Simulation summary

With rev-vdW-DF2, we obtain for an atomic O adlayer on Si-terminated TiSi(210) (b < c < a) (0.97 nm² cell) (remark: not checked against measurements; the surface itself rearranges) a mean formation energy per adsorbate at 10.3 per nm², against O2(g) of -3.87 eV, a mean formation energy per adsorbate at 12.3 per nm², against O2(g) of -3.80 eV and a mean formation energy per adsorbate at 14.4 per nm², against O2(g) of -3.79 eV.

With r²SCAN+rVV10//rev-vdW-DF2, we obtain for the Cl* adlayer on NiSi(010) (Ni/Si termination, b < a < c) (1.16 nm² cell) (remark: not checked against measurements; at best metastable in rev-vdW-DF2) a mean formation energy per adsorbate at 13.9 per nm², against Cl2(g) of -1.21 eV.

Calculations on OH(ads) on CoSi2(110), mixed Co–Si termination (1.21 nm² cell) with optB88-vdW//rev-vdW-DF2 (remark: not checked against measurements; the surface itself rearranges; may be far too high, as forms that rebuild the surface were set aside) yield an E_form per adsorbate (mean, 14.0 nm⁻², reference states H2O(g), H2(g)) of -0.85 eV.

With RPBE//rev-vdW-DF2, we obtain for an adlayer of atomic N on Si-terminated NbSi2(10-12) (1.53 nm² cell) (remark: not checked against measurements) a mean formation energy per adsorbate at 0.7 per nm², against N2(g) of -0.74 eV.

Calculations on a Me-amd overlayer on the Ru(10-15) surface (1.35 nm² cell, Me-amd: N,N'-dimethylacetamidinate) with r²SCAN+rVV10//rev-vdW-DF2 (remark: not checked against measurements) yield an average formation energy per adsorbate at a coverage of 0.7 nm⁻², relative to gas-phase CH4, NH3 and H2 of 2.23 eV, an average formation energy per adsorbate at a coverage of 1.5 nm⁻², relative to gas-phase CH4, NH3 and H2 of 2.48 eV, an average formation energy per adsorbate at a coverage of 2.2 nm⁻², relative to gas-phase CH4, NH3 and H2 of 2.67 eV, an average formation energy per adsorbate at a coverage of 3.0 nm⁻², relative to gas-phase CH4, NH3 and H2 of 2.80 eV and an average formation energy per adsorbate at a coverage of 3.7 nm⁻², relative to gas-phase CH4, NH3 and H2 of 3.09 eV.

Calculations on an adlayer of atomic N on Al/Ni-terminated NiAl(110) (0.94 nm² cell) with RPBE//rev-vdW-DF2 (remark: not checked against measurements) yield a mean formation energy per adsorbate at 1.1 per nm², against N2(g) of 0.13 eV.

With RPBE//rev-vdW-DF2, we obtain for O/C49-TiSi2(021) (atomic adlayer, Si-terminated substrate, a < c < b) (1.36 nm² cell) (remark: not checked against measurements) a mean formation energy per adsorbate at 0.7 per nm², against O2(g) of -3.24 eV, a mean formation energy per adsorbate at 2.2 per nm², against O2(g) of -3.29 eV and a mean formation energy per adsorbate at 3.7 per nm², against O2(g) of -3.29 eV.

With RPBE//rev-vdW-DF2, we obtain for SiF adsorbed on Si-terminated tetragonal WSi2(112) (1.24 nm² cell) (remark: not checked against measurements; the surface itself rearranges) an average formation energy per adsorbate at a coverage of 4.8 nm⁻², relative to gas-phase HF, SiH4 and H2 of -0.98 eV, an average formation energy per adsorbate at a coverage of 8.0 nm⁻², relative to gas-phase HF, SiH4 and H2 of -0.90 eV and an average formation energy per adsorbate at a coverage of 11.3 nm⁻², relative to gas-phase HF, SiH4 and H2 of -0.70 eV.

Calculations on P adatom layer on the (111) face of iridium (1.03 nm² cell) with r²SCAN+rVV10//rev-vdW-DF2 (remark: the surface itself rearranges; at best metastable in rev-vdW-DF2) yield an E_form per adsorbate (mean, 16.5 nm⁻², reference states PH3(g), H2(g)) of -0.93 eV.

Calculations on an adlayer of atomic I on Mo/Si-terminated tetragonal MoSi2(110) (1.25 nm² cell) with rev-vdW-DF2 (remark: not checked against measurements) yield a mean formation energy per adsorbate at 5.6 per nm², against I2(g) of -1.81 eV, a mean formation energy per adsorbate at 6.4 per nm², against I2(g) of -1.60 eV and a mean formation energy per adsorbate at 7.2 per nm², against I2(g) of -1.47 eV.

Calculations on adsorbed layer of N atoms on Co/Si-terminated CoSi(100) (1.17 nm² cell) with rev-vdW-DF2 (remark: not checked against measurements) yield a mean formation energy per adsorbate at 0.9 per nm², against N2(g) of -0.05 eV and a mean formation energy per adsorbate at 3.4 per nm², against N2(g) of 0.02 eV.

With optB88-vdW//rev-vdW-DF2, we obtain for acac-covered Mo(110) (1.75 nm² cell, acac: acetylacetonate) (remark: not checked against measurements) an average formation energy per adsorbate at a coverage of 0.6 nm⁻², relative to gas-phase CH4, H2O and H2 of 2.05 eV, an average formation energy per adsorbate at a coverage of 1.1 nm⁻², relative to gas-phase CH4, H2O and H2 of 2.01 eV, an average formation energy per adsorbate at a coverage of 1.7 nm⁻², relative to gas-phase CH4, H2O and H2 of 2.01 eV, an average formation energy per adsorbate at a coverage of 2.3 nm⁻², relative to gas-phase CH4, H2O and H2 of 2.08 eV and an average formation energy per adsorbate at a coverage of 2.9 nm⁻², relative to gas-phase CH4, H2O and H2 of 2.21 eV.

With RPBE//rev-vdW-DF2, we obtain for an adlayer of CN on Si-terminated Mo3Si(110) (1.35 nm² cell) (remark: not checked against measurements; the surface itself rearranges; at best metastable in rev-vdW-DF2; may be far too high, as forms that rebuild the surface were set aside) an average formation energy per adsorbate at a coverage of 13.3 nm⁻², relative to gas-phase CH4, NH3 and H2 of 3.55 eV.

Calculations on CN(ads) on IrAl(110), mixed Al–Ir termination (1.02 nm² cell) with r²SCAN+rVV10//rev-vdW-DF2 (remark: not checked against measurements) yield an average formation energy per adsorbate at a coverage of 1.0 nm⁻², relative to gas-phase CH4, NH3 and H2 of 2.39 eV, an average formation energy per adsorbate at a coverage of 2.0 nm⁻², relative to gas-phase CH4, NH3 and H2 of 2.31 eV, an average formation energy per adsorbate at a coverage of 2.9 nm⁻², relative to gas-phase CH4, NH3 and H2 of 2.28 eV, an average formation energy per adsorbate at a coverage of 3.9 nm⁻², relative to gas-phase CH4, NH3 and H2 of 2.30 eV, an average formation energy per adsorbate at a coverage of 5.9 nm⁻², relative to gas-phase CH4, NH3 and H2 of 2.40 eV and an average formation energy per adsorbate at a coverage of 6.8 nm⁻², relative to gas-phase CH4, NH3 and H2 of 2.48 eV.

Calculations on HCOO adsorbed on Cu(111) (0.9 nm² cell) with r²SCAN+rVV10//rev-vdW-DF2 yield an average formation energy per adsorbate at a coverage of 1.1 nm⁻², relative to gas-phase H2O, CH4 and H2 of 1.38 eV, an average formation energy per adsorbate at a coverage of 2.2 nm⁻², relative to gas-phase H2O, CH4 and H2 of 1.35 eV, an average formation energy per adsorbate at a coverage of 3.3 nm⁻², relative to gas-phase H2O, CH4 and H2 of 1.34 eV, an average formation energy per adsorbate at a coverage of 4.4 nm⁻², relative to gas-phase H2O, CH4 and H2 of 1.37 eV, an average formation energy per adsorbate at a coverage of 5.5 nm⁻², relative to gas-phase H2O, CH4 and H2 of 1.36 eV and an average formation energy per adsorbate at a coverage of 6.7 nm⁻², relative to gas-phase H2O, CH4 and H2 of 1.39 eV.

Calculations on CN/Al3Ti(110) adlayer system with Al termination (1.4 nm² cell) with rev-vdW-DF2 (remark: not checked against measurements) yield an average formation energy per adsorbate at a coverage of 0.7 nm⁻², relative to gas-phase CH4, NH3 and H2 of 1.99 eV.

With rev-vdW-DF2, we obtain for CN adlayer on the Ru/Si-terminated RuSi(110) surface (CsCl structure) (0.97 nm² cell) (remark: not checked against measurements; lies above a mixture of thinner and denser layers in rev-vdW-DF2) an average formation energy per adsorbate at a coverage of 5.1 nm⁻², relative to gas-phase CH4, NH3 and H2 of 2.80 eV.

Calculations on an adlayer of TaCp on Si-terminated TaSi2(10-12) (1.53 nm² cell) with r²SCAN+rVV10//rev-vdW-DF2 (remark: not checked against measurements; the surface itself rearranges; a forced packing, past saturation) yield an average formation energy per adsorbate with respect to solid Ta, CH4 gas and H2 gas, 5.2 adsorbates/nm² of 6.30 eV.

With RPBE//rev-vdW-DF2, we obtain for Cl adatom layer on the (111) face of platinum (1.29 nm² cell) a mean formation energy per adsorbate at 0.8 per nm², against Cl2(g) of -0.91 eV, a mean formation energy per adsorbate at 3.1 per nm², against Cl2(g) of -0.83 eV, a mean formation energy per adsorbate at 4.7 per nm², against Cl2(g) of -0.83 eV, a mean formation energy per adsorbate at 6.2 per nm², against Cl2(g) of -0.80 eV, a mean formation energy per adsorbate at 7.8 per nm², against Cl2(g) of -0.69 eV and a mean formation energy per adsorbate at 9.3 per nm², against Cl2(g) of -0.57 eV.

Calculations on the (110) facet of Mo5Si3, Si-terminated, with adsorbed Si atoms (1.01 nm² cell) with optB88-vdW//rev-vdW-DF2 (remark: not checked against measurements) yield an E_form per adsorbate (mean, 17.9 nm⁻², reference states SiH4(g), H2(g)) of 0.06 eV.

Calculations on N adlayer on the Al-terminated θ-CuAl2(001) surface (1.46 nm² cell) with r²SCAN+rVV10//rev-vdW-DF2 (remark: not checked against measurements; the surface itself rearranges; lies above a mixture of thinner and denser layers in rev-vdW-DF2) yield a mean formation energy per adsorbate at 2.7 per nm², against N2(g) of -1.79 eV, a mean formation energy per adsorbate at 5.5 per nm², against N2(g) of -1.83 eV, a mean formation energy per adsorbate at 8.2 per nm², against N2(g) of -1.87 eV, a mean formation energy per adsorbate at 11.6 per nm², against N2(g) of -1.79 eV, a mean formation energy per adsorbate at 12.3 per nm², against N2(g) of -1.71 eV and a mean formation energy per adsorbate at 13.0 per nm², against N2(g) of -1.66 eV.

Calculations on CN(ads) on Ti5Si3(0001), mixed Si–Ti termination (1.44 nm² cell) with optB88-vdW//rev-vdW-DF2 (remark: not checked against measurements; the program warned about an electronic state) yield an average formation energy per adsorbate at a coverage of 0.7 nm⁻², relative to gas-phase CH4, NH3 and H2 of 0.22 eV.

Calculations on NH2 adsorbed on Rh(211) (1.07 nm² cell) with optB88-vdW//rev-vdW-DF2 (remark: lies above a mixture of thinner and denser layers in rev-vdW-DF2) yield an E_form per adsorbate (mean, 16.9 nm⁻², reference states NH3(g), H2(g)) of 0.41 eV.

With optB88-vdW//rev-vdW-DF2, we obtain for SiF adsorbed on Ni-terminated δ-Ni2Si(100) (axes b < a < c) (1.05 nm² cell) (remark: not checked against measurements) an average formation energy per adsorbate at a coverage of 1.0 nm⁻², relative to gas-phase HF, SiH4 and H2 of -1.92 eV, an average formation energy per adsorbate at a coverage of 3.8 nm⁻², relative to gas-phase HF, SiH4 and H2 of -2.02 eV, an average formation energy per adsorbate at a coverage of 5.7 nm⁻², relative to gas-phase HF, SiH4 and H2 of -2.05 eV, an average formation energy per adsorbate at a coverage of 7.6 nm⁻², relative to gas-phase HF, SiH4 and H2 of -2.06 eV, an average formation energy per adsorbate at a coverage of 9.6 nm⁻², relative to gas-phase HF, SiH4 and H2 of -1.92 eV and an average formation energy per adsorbate at a coverage of 11.5 nm⁻², relative to gas-phase HF, SiH4 and H2 of -1.71 eV.